Calculated properties

With r2SCAN with half a core hole, we obtain for a random O atom in low-density a-InGaZnO4 (ρ = 4.75 g/cm³) (non-defective) (remark: such values missed their lab check; a learned potential made the glass) an onset of the O K-edge absorption (where the cross-section reaches 0.25 Mb, with 1 eV broadening, calibrated to ZnO's measured peak, mean over the 3 sites where it's bonded to 2 In, 1 Ga and 1 Zn) of 531.94 eV, an onset of the O K-edge absorption (where the cross-section reaches 0.25 Mb, with 1 eV broadening, calibrated to ZnO's measured peak, mean over the 4 sites where it's bonded to 2 In and 1 Zn) of 530.90 eV, an onset of the O K-edge absorption (where the cross-section reaches 0.25 Mb, with 1 eV broadening, calibrated to ZnO's measured peak, mean over the 6 sites where it's bonded to 1 In and 2 Ga) of 532.34 eV, an onset of the O K-edge absorption (where the cross-section reaches 0.25 Mb, with 1 eV broadening, calibrated to ZnO's measured peak, mean over the 14 sites where it's bonded to 1 In, 1 Ga and 1 Zn) of 531.75 eV, an onset of the O K-edge absorption (where the cross-section reaches 0.25 Mb, with 1 eV broadening, calibrated to ZnO's measured peak, mean over the 4 sites where it's bonded to 1 In, 1 Ga and 2 Zn) of 531.76 eV and an onset of the O K-edge absorption (where the cross-section reaches 0.25 Mb, with 1 eV broadening, calibrated to ZnO's measured peak, mean over the 4 sites where it's bonded to 1 In and 2 Zn) of 531.43 eV.